DFT results

* clean AlN(101̄0) surface, ordered monolayer of the carboxylic acid C8H8O2 (R-COOH → RCOO* + H*, R = benzyl, H* on a surface anion): rev-vdW-DF2 (remark: this kind of calculation missed its lab check) most favourable monolayer density in terms of energy per molecule (of 2.59, 3.24 and 4.32) 2.59 molecules/nm²
* clean NiAl(110) surface, ordered monolayer of the amine C6H7N (R-NH2 → RNH2*, R = phenyl): optB88-vdW on rev-vdW-DF2 geometries (remark: this kind of calculation missed its lab check) more stable of the coverages 3.46 and 4.33 by energy per molecule 3.46 molecules/nm²
* (111) face of bare gold, ordered monolayer of the alcohol C8H18O (R-OH → RO* + ½ H2, R = octyl): r2SCAN+rVV10 on rev-vdW-DF2 geometries (remark: this kind of calculation missed its lab check; without the herringbone reconstruction) most favourable monolayer density in terms of energy per molecule (of 3.92, 4.58 and 5.49) 5.49 molecules/nm²
* bare ZnO(101̄0) in the wurtzite structure, ordered monolayer of the thiol C2H6S (R-SH → RS* + H*, R = ethyl, H* on a surface anion): BEEF-vdW on rev-vdW-DF2 geometries (remark: this kind of calculation missed its lab check) most favourable monolayer density in terms of energy per molecule (of 2.98, 3.98 and 4.47) 2.98 molecules/nm²
* (111) face of bare rhodium, ordered monolayer of the carboxylic acid C3H6O2 (R-COOH → RCOO* + ½ H2, R = ethyl): BEEF-vdW on rev-vdW-DF2 geometries (remark: this kind of calculation missed its lab check) most favourable monolayer density in terms of energy per molecule (of 4.02, 4.6 and 5.36) 4.02 molecules/nm²
* bare rutile SnO₂(110), ordered monolayer of the carboxylic acid C12H25NO2 (R-COOH → RCOO* + H*, R = 11-aminoundecyl, H* on a surface anion): r2SCAN+rVV10 on rev-vdW-DF2 geometries (remark: this kind of calculation missed its lab check; sensitive to the slab's thickness; at one density or more, not every molecule is bonded to the surface; at one density or more, protons moved, so the layer isn't quite the equation's product) most favourable monolayer density in terms of energy per molecule (of 2.33, 3.11 and 4.66) 2.33 molecules/nm²
* clean Cu₂O(111) surface, ordered monolayer of the carboxylic acid C7HF5O2 (R-COOH → RCOO* + H*, R = pentafluorophenyl, H* on a surface anion): rev-vdW-DF2 (remark: this kind of calculation missed its lab check; a non-stoichiometric surface may be more stable; at one density or more, includes a rearrangement of the surface; at one density or more, protons moved, so the layer isn't quite the equation's product) more stable of the coverages 2.15 and 3.23 by energy per molecule 3.23 molecules/nm²
* bare monoclinic ZrO2(001), ordered monolayer of the sulfonic acid C10H5F17O3S (R-SO3H → RSO3* + H*, R = 1H,1H,2H,2H-perfluorodecyl, H* on a surface anion): rev-vdW-DF2 (remark: this kind of calculation missed its lab check; at one density or more, includes a rearrangement of the surface) most favourable monolayer density in terms of energy per molecule (of 1.86, 2.48 and 3.73) 1.86 molecules/nm²
* (0001) face of bare ruthenium, ordered monolayer of the carboxylic acid C19H38O2 (R-COOH → RCOO* + ½ H2, R = octadecyl): r2SCAN+rVV10 on rev-vdW-DF2 geometries (remark: this kind of calculation missed its lab check) most favourable monolayer density in terms of energy per molecule (of 3.97, 4.54 and 5.29) 4.54 molecules/nm²
* (0001) face of bare cobalt, ordered monolayer of the thiol C18H38S (R-SH → RS* + ½ H2, R = octadecyl): rev-vdW-DF2 (remark: this kind of calculation missed its lab check) most favourable monolayer density in terms of energy per molecule (of 3.81, 4.76 and 5.44) 3.81 molecules/nm²
* bare WC(0001), ending in W, ordered monolayer of the thiol C10H5F17S (R-SH → RS* + ½ H2, R = 1H,1H,2H,2H-perfluorodecyl): r2SCAN+rVV10 on rev-vdW-DF2 geometries (remark: this kind of calculation missed its lab check) most favourable monolayer density in terms of energy per molecule (of 2.28, 2.73 and 3.42) 2.28 molecules/nm²
* Si(111) surface whose outermost atoms are each bonded to one terminal H, ordered monolayer of the alkene C8H3F5 (Si-H* + R-CH=CH2 → Si-CH2CH2R*, R = pentafluorophenyl): r2SCAN+rVV10 on rev-vdW-DF2 geometries (remark: this kind of calculation missed its lab check) most favourable monolayer density in terms of energy per molecule (of 2.61, 3.13 and 3.91) 3.91 molecules/nm²
* (111) face of bare iridium, ordered monolayer of the thiol C11H24OS (R-SH → RS* + ½ H2, R = 11-hydroxyundecyl): rev-vdW-DF2 (remark: this kind of calculation missed its lab check) most favourable monolayer density in terms of energy per molecule (of 3.93, 4.49 and 5.24) 3.93 molecules/nm²
* (111) face of bare silver, ordered monolayer of the carboxylic acid C7HF5O2 (R-COOH → RCOO* + ½ H2, R = pentafluorophenyl): optB88-vdW on rev-vdW-DF2 geometries (remark: this kind of calculation missed its lab check) most favourable monolayer density in terms of energy per molecule (of 2.78, 3.47 and 3.97) 3.97 molecules/nm²
* clean RuAl(110) surface, ordered monolayer of the carboxylic acid C13H26O2 (R-COOH → RCOO* + ½ H2, R = dodecyl): rev-vdW-DF2 (remark: this kind of calculation missed its lab check; r2SCAN+rVV10's magnetism here may be an artefact) most favourable monolayer density in terms of energy per molecule (of 3.19, 3.99 and 5.32) 5.32 molecules/nm²